Al₆P₃AsSb₂ (P3m1), ε_[0001] = +1%, uniaxial by LDA (remark: doubtful: the gap is so narrow that the bands may be crossed or inverted) => calculated minimum direct band gap 0.118 eV
Al₅InSb₆ (P3m1) by TPSSh => calculated minimum direct band gap 1.244 eV
half-Heusler RuTaSb by DD-RSH-CAM => calculated minimum direct band gap 2.317 eV
ordered Mg₀.₄Zn₀.₆S₀.₈Se₀.₂ (I4̄m2) by PBE0+SOC => calculated minimum direct band gap 4.088 eV
VAsO₅ (P4/nmm), keeping the VPO₅ lattice by GW (G0W0@HSE06) => calculated minimum direct band gap 4.922 eV
Al2Te5 (Cmc21), +2% biaxial strain in the (001) plane, other dimensions held by r²SCANh+SOC => calculated minimum direct band gap 1.716 eV
InAgGeSe₄ (I4̄), ε_[001] = +1.5%, uniaxial by AM05 => calculated minimum direct band gap 0.843 eV
Cd₄RbP₂As (R3̄m) by r²SCANh => calculated minimum direct band gap 0.717 eV